First-principles data

crystal  space group  system  functional  theoretical minimum direct band gap [eV]  expt.
Ge2SSn2Te3  #160  -1.5% equibiaxial strain in (0001)  HSE06 hybrid DFT  0.798  -
Zr2Sn2PtS10  P-3m1  -  HSE06 hybrid DFT  1.987  -
BGa3P4  #115  +2.25% (001) biaxial strain, out-of-plane dimension fixed  DSH  1.573  -
LiHfIrGe  F-43m  -  LAK  2.011  -
CaCdF6Rb2  #225  -  r2SCAN+D3(BJ)  6.319  -
Mg2O3Zn  #11  -  optB86b-vdW  3.232  -
strontium selenide  #160  -  HSE06 hybrid DFT  3.489  SrSe (NaCl structure, Fm-3m): smallest direct gap 4.47 eV (2 K, at X)
PtSSe3Zr  #6  using the TiPtSSe3 cell parameters  r2SCAN meta-GGA  0.468  -
double perovskite strontium aluminum tantalate  -  +2% equibiaxial strain in (110)  r2SCAN meta-GGA  3.979  -
La4Se5S  Pm  -  AM05  0.875  -
Rb2K2Sr3CaBi4  Fmm2  -  DD-r2SCANH  1.843  -
CLiNO  #148  -  HSE06 hybrid DFT  6.488  -